Simulation summary

Q: What does PET-OMAD-S (machine-learned potential) give for a vanadium atom occupying a Ti lattice site in Zr2TiSi2 (space group P4/mbm) (1 in 6)?
A: The substitution energy E_sub is 0.51 eV.

Task: estimate the MACE-MPA-0 (machine-learned potential) result for a B atom occupying a C lattice site in U2RhC2 (space group I4/mmm) (1 in 10).
Answer: substitution energy E_sub 1.13 eV

Task: estimate the HSE06 result for Te substituting for S (next to 1 Ag, 2 Cr and 1 Ti) in AgCrTiS4 (space group I212121) (1 in 16) (remark: doubtful: it includes the strain energy of another functional's geometry).
Answer: substitution energy E_sub 1.30 eV

Task: estimate the r2SCAN result for a Zr atom occupying a Ti lattice site in LN-type ZnTiO3 (1 in 8).
Answer: substitution energy E_sub -0.71 eV

Task: estimate the LDA result for an Ag atom occupying a Sn lattice site in chalcopyrite CdSnP2 (1 in 8) (remark: doubtful).
Answer: substitution energy E_sub 2.27 eV

Task: estimate the PBEsol result for a Ge atom occupying an Al lattice site in WCrFeAl (space group F-43m) (1 in 8).
Answer: substitution energy E_sub 0.33 eV

Q: What does MACE-MPA-0 (machine-learned potential) give for a Mg atom occupying a Sc lattice site (8-fold site) in Sc4IrPt2Zn (space group R-3m) (1 in 16)?
A: The substitution energy E_sub is 0.62 eV.

Task: estimate the MS1 result for Li substituting for Ag in AgAlS2 (space group P3m1) (1 in 9) (remark: doubtful: it includes the strain energy of another functional's geometry).
Answer: substitution energy E_sub -2.27 eV

Q: What does r2SCAN-L give for Fe substituting for Ni in Ni2B (space group I4/mcm) (1 in 16) (remark: doubtful: it includes the strain energy of another functional's geometry)?
A: The substitution energy E_sub is 0.31 eV.

Task: estimate the optB86b-vdW result for an Al atom occupying a Ni lattice site in L12 Ni3Si (1 in 24) (remark: doubtful: it includes the strain energy of another functional's geometry).
Answer: substitution energy E_sub -0.21 eV

Q: What does LDA give for a Ge atom occupying a Si lattice site (site 2 of 5) in ordered Sn0.2Si0.8 (space group Cm) (1 in 24) (remark: doubtful: it includes the strain energy of another functional's geometry)?
A: The substitution energy E_sub is 0.02 eV.

Task: estimate the r2SCAN+rVV10 result for a Lu atom occupying a Hf lattice site in ordered Hf0.5Ti0.5Te2 (space group P2/m) (1 in 4).
Answer: substitution energy E_sub -0.70 eV